Calculated properties

Formula & Case & Functional & Remark & Vibrational frequency of P in the fixed host (lower of two modes across the path) [cm⁻¹] & Vibrational frequency of P in the fixed host (higher of two modes across the path) [cm⁻¹] \\
\hline
transition-state structure for P diffusing into CoSi$_{2}$(111) (Si termination) & 2.0 phosphorus atoms nm⁻², on the path linking the energetically preferred surface and subsurface (to 2.58 Å depth) positions & rev-vdW-DF2 & the saddle leads to a state with a displaced host atom & 318 & 368 \\